First-principles data

## Cd single atom + V_S(top) in free-standing 1T-TiS2 monolayer
r2SCAN+rVV10 results
remark: not checked against measurements
energy barrier for penetration through the sheet from above, measured from the landing site: 2.43 eV
out-of-plane diffusion barrier across the sheet from the bottom side, from the landing site: 1.83 eV

## single Nb atom on freestanding GaSe monolayer with one Se vacancy in the top Se layer
rev-vdW-DF2 on r2SCAN+rVV10 geometries results
remark: not checked against measurements; a trap on the path costs more to leave; from below, a trap on the path costs more to leave; assumes that the spin changes freely; leaving the opening costs more
energy barrier for penetration through the sheet from above, measured from the landing site: 2.20 eV

## Zr single atom + V_S(top) in free-standing 1T-HfS2 monolayer
HSE06+rVV10 on r2SCAN+rVV10 geometries results
remark: not checked against measurements; may not be converged; from below, a trap on the path costs more to leave
energy barrier for penetration through the sheet from above, measured from the landing site: 2.61 eV
out-of-plane diffusion barrier across the sheet from the bottom side, from the landing site: 3.10 eV

## single In atom on suspended pristine graphene, 4% biaxial tension applied
RPBE on r2SCAN+rVV10 geometries results
remark: not checked against measurements
through-sheet diffusion barrier from where the atom lands: 10.66 eV